Computed values

tetragonal CoCu2Sn (P4mm) was studied in WC, where its electronic DOS in a window of about ±0.2 eV centered on the Fermi energy equals 0.598 states/eV per atom, its average Fermi velocity equals 3.992 10⁵ m/s, its spin polarisation in the vicinity of the Fermi level equals -13.11 % and its maximum atom-resolved spin moment equals 0.759 Bohr magnetons. Within PW91, cubic Ba2CuWO6 (Fm-3m) is found to have an electronic DOS in a window of about ±0.2 eV centered on the Fermi energy of 0.405 states/eV per atom. trigonal ordered Nb0.5Ta0.5SSe (P3m1) (-1.5% biaxial strain in the (0001) plane) was studied in PBE, where its electronic DOS in a window of about ±0.2 eV centered on the Fermi energy equals 0.817 states/eV per atom. tetragonal CdSnSSe (P4/mmm) (at 4 GPa) was studied in LDA, where its electronic DOS in a window of about ±0.2 eV centered on the Fermi energy equals 0.177 states/eV per atom and its average Fermi velocity equals 7.850 10⁵ m/s. Within r2SCAN, rhombohedral Pb5C4Ge (R3m) is found to have an electronic DOS in a window of about ±0.2 eV centered on the Fermi energy of 0.184 states/eV per atom. Within TPSS, tetragonal PbSrTa2O6 (P4/mmm) (remark: doubtful) is found to have an electronic DOS in a window of about ±0.2 eV centered on the Fermi energy of 0.369 states/eV per atom. Within AM05, monoclinic ordered Zr0.5Ti0.5NbN2 (C2/m) is found to have an electronic DOS in a window of about ±0.2 eV centered on the Fermi energy of 0.336 states/eV per atom. Within PBEsol, bct elemental tin (I4/mmm) (-2.4% biaxial strain in the (110) plane) is found to have an electronic DOS in a window of about ±0.2 eV centered on the Fermi energy of 0.524 states/eV per atom, an average Fermi velocity of 15.47 10⁵ m/s and a ⟨σ∥⟩ (tension positive) of -1.413 GPa. rhombohedral CaLu2ZrCu4 (R-3m) (-1.5% uniaxial strain along [0001]) was studied in PW91, where its electronic DOS in a window of about ±0.2 eV centered on the Fermi energy equals 0.769 states/eV per atom. Within r2SCAN, hexagonal MnFe3 (P-6m2) is found to have an electronic DOS in a window of about ±0.2 eV centered on the Fermi energy of 1.160 states/eV per atom and an average Fermi velocity of 3.231 10⁵ m/s. tetragonal Mn2PdZn (P4/mmm) (-1.2% biaxial strain in the (001) plane) was studied in AM05 (remark: not the ground state), where its electronic DOS in a window of about ±0.2 eV centered on the Fermi energy equals 0.656 states/eV per atom, its average Fermi velocity equals 3.971 10⁵ m/s, its spin polarisation in the vicinity of the Fermi level equals -43.70 % and its maximum atom-resolved spin moment equals 3.594 Bohr magnetons. hexagonal FeTaS2Se2 (P-6m2) was studied in rVV10, where its electronic DOS in a window of about ±0.2 eV centered on the Fermi energy equals 0.661 states/eV per atom, its spin polarisation in the vicinity of the Fermi level equals -13.24 % and its maximum atom-resolved spin moment equals 1.610 Bohr magnetons. Within WC, monoclinic MoGeSi (Cm) is found to have an electronic DOS in a window of about ±0.2 eV centered on the Fermi energy of 0.118 states/eV per atom. CuAu-type NaBi was studied in PBE, where its electronic DOS in a window of about ±0.2 eV centered on the Fermi energy equals 0.402 states/eV per atom and its average Fermi velocity equals 9.664 10⁵ m/s. Within r2SCAN+rVV10+SOC, a 2D sheet of ZrSnSe3Te (-1.5% biaxial strain in its plane) is found to have an electronic DOS in a window of about ±0.2 eV centered on the Fermi energy of 0.155 states/eV per atom, an E(ε) − E(0) of 4.800 meV atom⁻¹ and a mean in-plane stress (σxx + σyy)/2 (negative in compression) of -1.225 N/m. Within PBE, fcc platinum is found to have an electronic DOS in a window of about ±0.2 eV centered on the Fermi energy of 1.870 states/eV per atom, an average Fermi velocity of 4.133 10⁵ m/s, an intraband plasma frequency ωp (isotropic average) of 8.498 eV and a ρ0λ averaged over transport directions of 3.584 10⁻¹⁶ Ω m². When it is measured, the plasma energy is 6.6 eV (300 K, infrared Drude fit).